Calculations on CaAlSn5 in #164 with r²SCAN yield a density of 5.01 g/cc, a formation energy ΔE_cp relative to the most competing phases of 26 meV atom⁻¹, a cohesive energy of 3.35 eV per atom and an electronic density of states at the Fermi level N(E_F) of 0.12 per eV per atom. With r²SCAN+U, we obtain for MnTiIrO6 in #162 a density of 7.26 g/cc, a formation energy ΔE_cp relative to the most competing phases of 95 meV atom⁻¹ and an electronic density of states at the Fermi level N(E_F) of 0.31 per eV per atom. With r²SCAN, we obtain for Ti6Cr6Ge3SiSb2 in #157 a density of 6.32 g/cc, a formation energy ΔE_cp relative to the most competing phases of 55 meV atom⁻¹, a cohesive energy of 4.32 eV per atom and an electronic density of states at the Fermi level N(E_F) of 0.33 per eV per atom. Calculations on LiZnGe3 in #26 with r²SCAN yield a density of 5.04 g/cc, a formation energy ΔE_cp relative to the most competing phases of 116 meV atom⁻¹, a cohesive energy of 2.98 eV per atom and an electronic density of states at the Fermi level N(E_F) of 0.29 per eV per atom. Calculations on KCrSe2 in R-3m with r²SCAN+rVV10 yield a density of 4.47 g/cc, a formation energy ΔE_cp relative to the most competing phases of -63 meV atom⁻¹ and a cohesive energy of 3.65 eV per atom. Calculations on LiV3Rh4Sb4 in #215 with r²SCAN yield a density of 8.01 g/cc and a cohesive energy of 4.48 eV per atom. Calculations on HfAsTe in Immm with r²SCAN yield a density of 8.99 g/cc, a formation energy ΔE_cp relative to the most competing phases of 19 meV atom⁻¹, a cohesive energy of 4.73 eV per atom and an electronic density of states at the Fermi level N(E_F) of 0.12 per eV per atom. Calculations on Mn3Fe9O16 in #3 with r²SCAN+U yield a density of 5.02 g/cc and a formation energy ΔE_cp relative to the most competing phases of 15 meV atom⁻¹.